ordered Ge₁.₅Si₁.₅N₄ (space group Imm2, orthorhombic), neutral nitrogen self-interstitial, simulation box of 28 atoms / DFT-PBEsol (remark: doubtful) / net spin moment of the cell 0.500 μB / largest spin moment on one atom 0.113 μB
cubic Ag₃PO₄, neutral hydrogen interstitial, simulation box of 32 atoms / DFT-PBEsol (remark: doubtful: the moment doesn't fit the electron count, so bands are partly filled on this k-mesh) / net spin moment of the cell 0.527 μB / largest spin moment on one atom 0.057 μB
LaLuCO (space group R3m, rhombohedral), neutral vacant lutetium site, simulation box of 28 atoms / PBE+D3 / net spin moment of the cell 3 μB / largest spin moment on one atom 0.448 μB
Cd3Zn3S5Te (space group P3m1), Al substituting for Zn (site 1 of 3), 1 in 9 / DFT (LDA) (remark: doubtful) / net spin moment of the cell 0.465 μB / largest spin moment on one atom 0.063 μB
AuBr, sulfur on the bromine site in a sheet, 1 out of 18 / r2SCAN+D3(BJ)-ATM (remark: doubtful: the moment doesn't fit the electron count, so bands are partly filled on this k-mesh) / net spin moment of the cell 0.516 μB / largest spin moment on one atom 0.184 μB
ordered PbBr₀.₅I₁.₅ (space group P3m1, trigonal), neutral vacant lead site (next to 3 Br and 3 I), simulation box of 24 atoms / PBE+D3 / net spin moment of the cell 0.000 μB / largest spin moment on one atom 0.000 μB
BaPbAlTaO₆ (space group I4̄m2, tetragonal), nitrogen on the oxygen site, 1 out of 18 / r2SCAN+rVV10 / net spin moment of the cell 1 μB / largest spin moment on one atom 0.606 μB
H₆AlO₄Cl (space group C2/c, monoclinic), neutral copper interstitial, simulation box of 48 atoms / DFT-PBE / net spin moment of the cell 1 μB / largest spin moment on one atom 0.742 μB
TiSiO₄ (space group P2, monoclinic), chlorine on the oxygen site (site 2 of 6), 1 out of 24 / DFT (LDA) / net spin moment of the cell 1 μB / largest spin moment on one atom 0.474 μB
Tl3Al3Se5Te (space group Cm), Ti substituting for Al (site 3 of 3), 1 in 9 / PBE+D3(BJ) / net spin moment of the cell 1 μB / largest spin moment on one atom 0.746 μB
In₂Ga₂SSe₃ (space group P3m1, trigonal), lead on the indium site (site 1 of 2), dopant: Pb, 12.5% / PW91 (remark: doubtful: the moment doesn't fit the electron count, so bands are partly filled on this k-mesh) / net spin moment of the cell 0.666 μB / largest spin moment on one atom 0.070 μB
ordered Ga₀.₅Al₀.₅As (space group R3m, rhombohedral), neutral arsenic on the gallium site (site 2 of 2), simulation box of 32 atoms / DFT (r2SCAN) / net spin moment of the cell 0.001 μB / largest spin moment on one atom 0.000 μB
chalcopyrite MgSiAs₂, neutral magnesium on the silicon site, simulation box of 32 atoms / DFT-PBEsol (remark: doubtful: the moment doesn't fit the electron count, so bands are partly filled on this k-mesh) / net spin moment of the cell 1.123 μB / largest spin moment on one atom 0.073 μB
ordered AlSe₀.₆₂₅S₀.₃₇₅ (space group P3m1, trigonal), tin on the aluminum site (site 5 of 8), 1 out of 24 / rSCAN (remark: doubtful) / net spin moment of the cell 0.375 μB / largest spin moment on one atom 0.043 μB
Ba₂SrTi₃O₉ (space group Amm2, orthorhombic), neutral vacant titanium site (site 1 of 3), simulation box of 30 atoms / PBE+U / net spin moment of the cell 4 μB / largest spin moment on one atom 0.423 μB
ordered SnS₀.₅Se₁.₅ (space group P3m1, trigonal), phosphorus on the sulfur site, 1 out of 4 / PBE+D3(BJ) (remark: doubtful) / net spin moment of the cell 0.106 μB / largest spin moment on one atom 0.019 μB
Mg₂ZrO₄ (space group Imma, orthorhombic), neutral vacant zirconium site, simulation box of 28 atoms / DFT-PBEsol / net spin moment of the cell 4 μB / largest spin moment on one atom 0.611 μB
Cd₆SSe₄Te (space group P3m1, trigonal), neutral vacant cadmium site (site 6 of 6), simulation box of 36 atoms / DFT (r2SCAN) (remark: doubtful: the moment doesn't fit the electron count, so bands are partly filled on this k-mesh) / net spin moment of the cell 1.556 μB / largest spin moment on one atom 0.224 μB
Na₂PdC₂ (space group P3̄m1, trigonal), rhodium on the palladium site, 1 out of 6 / AM05 / net spin moment of the cell 0.999 μB / largest spin moment on one atom 0.579 μB
Sc₂GaAlO₆ (space group R3, rhombohedral), neutral vacant scandium site (site 2 of 2), simulation box of 40 atoms / DFT-PBEsol / net spin moment of the cell 3 μB / largest spin moment on one atom 0.339 μB
K₂Sb₂Al₂O₇ (space group P3̄m1, trigonal), tin on the antimony site, 1 out of 4 / DFT (r2SCAN) / net spin moment of the cell 1 μB / largest spin moment on one atom 0.105 μB
ScBi₂FeO₆ (space group R3, rhombohedral), nickel on the iron site, 1 out of 4 / DFT-PBE (remark: doubtful) / net spin moment of the cell 16 μB
Sb4S3Te3, Br substituting for Te (site 1 of 3) in a sheet, 1 in 6 / DFT-PBEsol (remark: doubtful) / net spin moment of the cell 0.318 μB / largest spin moment on one atom 0.020 μB
Sn₂SiGe₃ (space group P3m1, trigonal), indium on the tin site (next to 4 Sn), 1 out of 12 / revPBE (remark: doubtful) / net spin moment of the cell 0.298 μB / largest spin moment on one atom 0.038 μB
B3 AlAs, cadmium on the aluminum site, 1 out of 27 / DFT-PBE (remark: doubtful) / net spin moment of the cell 0.213 μB / largest spin moment on one atom 0.014 μB
ordered Ba₀.₇₅Sr₀.₂₅S (space group Pm3̄m, cubic), neutral strontium self-interstitial, simulation box of 32 atoms / DFT-PBEsol (remark: doubtful: the moment doesn't fit the electron count, so bands are partly filled on this k-mesh) / net spin moment of the cell 0.958 μB / largest spin moment on one atom 0.070 μB
Ge₃N₄ (space group P31c, trigonal), neutral vacant nitrogen site (site 2 of 4), simulation box of 28 atoms / DFT (r2SCAN) / net spin moment of the cell 0.999 μB / largest spin moment on one atom 0.137 μB
Ga4Se3S (space group P3m1), Zn substituting for Ga (site 1 of 4), 1 in 16 / DFT (LDA) (remark: doubtful: the moment doesn't fit the electron count, so bands are partly filled on this k-mesh) / net spin moment of the cell 0.551 μB / largest spin moment on one atom 0.052 μB
CsRbO (space group I-4m2), neutral Cs vacancy, under -0.5% of biaxial strain in the (001) plane, 24-atom cell / AM05 / net spin moment of the cell 1 μB / largest spin moment on one atom 0.127 μB
WVS₂Se₂ (space group P3m1, trigonal), niobium on the tungsten site, 1 out of 4 / hybrid DFT (HSE06) / net spin moment of the cell 4.344 μB / largest spin moment on one atom 1.054 μB
Sc₂AlN₃ (space group P3̄m1, trigonal), silicon on the nitrogen site (next to 3 Al and 3 Sc), dopant: Si, 8.33% / PBE0 (remark: doubtful) / net spin moment of the cell 0.250 μB / largest spin moment on one atom 0.061 μB
4H-BaSrMn₂O₆, neutral vacant manganese site, simulation box of 40 atoms / DFT-PBEsol (remark: not the ground state) / net spin moment of the cell 17 μB / largest spin moment on one atom 2.117 μB